Computed values

| Formula | Space group | System | Method | Remark | Result | measured |
|---|---|---|---|---|---|---|
| hafnium platinum nickel germanide Hf₂PtNiGe₂ | P4̄m2 | Au_{Ni}, substituted fraction x = 1/4 | DFT (PBE) | doubtful | total spin moment ms of the cell 0.161 μ_B; largest local spin magnetic moment μ_spin 0.017 μ_B | - |
| scandium aluminate perovskite (001) | Pnma | 7.4-Å-thick slab | DFT (PBEsol) | - | ionization potential 6.53 eV | - |
| BaCa intermetallic | Pm3̄m | (110) face, 13.1-Å-thick slab | DFT (PBEsol) | - | workfunction 2.47 eV | - |
| tetragonal strontium magnesium tungstate (100) | - | 11.1-Å-thick slab | PET-OMAD-S+D3(BJ) (machine-learned potential) | - | E_surf 1.79 J m-2 | - |
| MgCdAl₂In₂S₈ | Imm2 | - | DFT (PBE) | - | mean atomic volume 21.5 Å³/atom | - |
| Al3GaN4 | P3m1 | - | r2SCAN meta-GGA | doubtful: it includes the strain energy of another functional's geometry | E_mix (ref. AlN and GaN, both P63mc) 7.013 meV atom⁻¹ | - |
| WRuO4 | Cmmm | (100) surface, 10.1 Å film | DFT (PBE) | - | DOS near EF (about ±0.2 eV) 0.582 states/eV per atom | - |
| Be2Zn3Se2Te3 | Cm | neutral Te-on-Se antisite (next to 4 Be), 30-atom cell | DFT (PBE) | - | average outward breathing displacement of the defect's nearest neighbours 0.132 Å; largest host-atom relaxation distance 0.160 Å | - |
| GaVC2 | P3m1 | (11-20) surface, 6.7 Å film | DFT (PBE) | doubtful: it includes the strain energy of another functional's geometry | E_surf 1.04 J m-2 | - |
| PtCu₃Sn₄ intermetallic | P2/m | Zn_{Cu} (site 3 of 3), 16.7% Zn doping | DFT (PBE) | - | length of lattice vector a 5.210 Å; length of lattice vector b 4.271 Å; lattice parameter c 7.249 Å; average nearest-neighbor distance at the 8-coordinate dopant site 2.764 Å; volumetric strain based on volume per atom 1.871 % | - |
| BaSi₆N₈O | Cm | Ga_{Si} (next to 3 N and 1 O), substituted fraction x = 1/12 | r²SCAN+rVV10 | - | total spin moment ms of the cell 1 μ_B; largest local spin magnetic moment μ_spin 0.171 μ_B | - |
| SnSiC₂ | I4̄2d | - | DFT (PBE) | without LO-TO splitting | ω_max(Γ) 781 1/cm | - |
| magnesium zinc sulfide MgZn₂S₃ | P3m1 | neutral V_{Zn} (site 2 of 2), 24-atom simulation cell | HSEsol | doubtful | total spin moment ms of the cell 2 μ_B | - |
| γ-molybdenum monocarbide (112̄0) | P6̄m2 | 5.8-Å-thick slab | r2SCAN meta-GGA | - | workfunction 4.27 eV | MoC (phase not stated): work function = 3.8 eV |
| Bi₂Sb₄Te₉ | Cm | - | r²SCAN+rVV10 | - | computed energy gap 0.41 eV | - |
| Ga₆Se₃Te₂S | - | neutral Te_{Se} (site 1 of 2) in a sheet, 36-atom simulation cell | PBE0@PBE | doubtful | electron affinity (EA) 2.89 eV | - |
| AsSbBrCl₂I₃ | - | 2D sheet | MS2 | doubtful: it includes the strain energy of another functional's geometry | ΔE_mix vs. isostructural 2D AsSbCl₃I₃ and 2D AsSbBr₃I₃ 1.274 meV atom⁻¹ | - |
| In₄Te₅S | Cm | - | DFT (PBEsol) | - | mean separation ⟨d⟩ between sulfur and its 2 closest neighbors 2.427 Å; mean separation ⟨d⟩ between tellurium and its 2 closest neighbors 2.809 Å | - |
| sodium lithium carbide NaLiC₂ | Imm2 | Ca_{Li}, substituted fraction x = 1/8 | DFT-LDA | doubtful | total spin moment ms of the cell 0.001 μ_B; largest local spin magnetic moment μ_spin 0.000 μ_B | - |
| tungsten molybdenum chromium nitride WMo₂CrN₄ | P3m1 | neutral V_{Cr}, 32-atom simulation cell | DFT (PBE) | doubtful | average outward breathing displacement of the defect's nearest neighbours 0.048 Å; largest host-atom relaxation distance 0.191 Å | - |
| Pb₂SeS | P4/mmm | - | SCAN | - | mean atomic volume 27.8 Å³/atom | - |
| CoAg intermetallic | R3̄m | (112̄0) face, 5.3-Å-thick slab | MACE-MPA-0 (machine-learned potential) | - | E_surf 1.02 J m-2 | - |
| RbLuF₄ | R3̄m, no. 166 | K at the Rb position, 1 in every 4 substituted | DFT (PBEsol) | - | length of lattice vector a 3.887 Å; lattice parameter c 21.47 Å; average nearest-neighbor distance at the 6-coordinate dopant site 2.631 Å; volumetric strain based on volume per atom -1.506 % | - |
| CdTe | - | (110) film, about 9 Å thick, with S for the outermost Te | DFT-LDA | - | ionization potential 5.66 eV | - |